Computed values

According to r2SCAN, a C-on-B substitution (next to 2 B) in NiMo3B3 (Cmcm, #63) (1 in 18) has a lattice constant a of 3.178 Å, a lattice constant b of 8.409 Å, a lattice constant c of 10.70 Å, a mean distance from the doped site to its 2 nearest neighbours of 1.825 Å and a change in volume per atom of -0.273 %.

At the rVV10 level, sodium zirconium chloride (R-3, #148) shows a calculated smallest direct gap of 3.454 eV.